Calculations on the (001) surface plane of iridium indium oxide (IrIn<sub>2</sub>O<sub>6</sub>) (space group No. 136) (9.8 Å film) with r²SCAN yield a surface energy of 1.68 J/m².
Calculations on neutral gallium on the rhodium site (14-fold site) in scandium rhodium gallium boride (Sc<sub>2</sub>Rh<sub>5</sub>GaB<sub>2</sub>) (space group No. 127) (40-atom cell) with r²SCAN yield a density of states within about 0.4 eV of the Fermi level of 0.304 states/eV per atom.
Calculations on In<sub>2</sub>AlPSbAs (space group No. 6) with r2SCAN+rVV10 yield an onset of strong absorption (10 per μm) of 2.021 eV, a reflectance at 589 nm of 36.59 %, a refractive index at 589 nm of 3.971, an extinction coefficient at 589 nm of 0.585, a refractive index at 193 nm of 1.072 and an extinction coefficient at 193 nm of 2.426.
With r²SCAN, we obtain for the (100) surface plane of IrAsTe (space group No. 14) (12.4 Å film) a surface energy of 0.74 J/m².
Calculations on aluminum at the boron position in BaBF<sub>5</sub> (space group No. 31) (1 in 4) with HSE yield a lattice constant a of 5.079 Å, a lattice constant b of 8.794 Å, a lattice constant c of 4.509 Å, a mean distance from the doped site to its 4 nearest neighbours of 1.673 Å and a change in volume per atom of 3.170 %.
With HSE, we obtain for AuGaSe2 (space group Pna21) a calculated smallest direct gap of 1.926 eV.
Calculations on the (100) surface plane of platinum silicide (Pt<sub>3</sub>Si) (space group No. 62) (8.3 Å film) with HSEsol yield a calculated band gap of 0.00 eV.
With PBEsol+DMFT, we obtain for a (101) surface slab of iron cobalt nitride (Fe<sub>6</sub>Co<sub>2</sub>N) (about 8 Å thick (on the ordered crystal's own axes), with Mn for the outermost Co) a calculated band gap of 0.00 eV.
With GAM, we obtain for the Ti-Ta-Nb-Mn compound Ti<sub>2</sub>Ta<sub>3</sub>NbMn<sub>6</sub> (space group No. 107) (remark: doubtful) a magnetic moment of 0.13 μB per atom.
With r2SCAN+D3(BJ), we obtain for N substituting for S (site 4 of 4) in Ta2CuS4 (space group P3m1) (1 in 16) a density of states within about 0.4 eV of the Fermi level of 0.362 states/eV per atom.
With LDA, we obtain for phosphorus at the selenium position in Th3P4-type La<sub>3</sub>Se<sub>4</sub> (6.25% P) a density of states within about 0.4 eV of the Fermi level of 0.644 states/eV per atom.
Calculations on N substituting for C (next to 1 Hf, 2 Nb and 3 Ta) in HfTa2Nb2C5 (space group C2/m) (1 in 15) with GGA-PBEsol yield a density of states within about 0.4 eV of the Fermi level of 0.308 states/eV per atom.
With EAM (force field), we obtain for the (101) surface plane of Ta-W compound Ta<sub>4</sub>W<sub>5</sub> (space group No. 139) (6.1 Å film) a surface energy of 2.68 J/m².
Calculations on yttrium bismuth oxide (YBiO<sub>4</sub>) (space group No. 15) with r2SCAN+D3(BJ) yield a calculated smallest direct gap of 1.365 eV.
Calculations on barium strontium oxide (BaSr<sub>2</sub>O<sub>3</sub>) (space group No. 71) with HSE yield a calculated band gap of 3.91 eV.
Calculations on cesium at the barium position in Ba-Rh-Zn compound BaRh<sub>2</sub>Zn<sub>2</sub> (space group No. 139) (1 in 5) with r2SCAN+SOC yield a density of states within about 0.4 eV of the Fermi level of 0.522 states/eV per atom.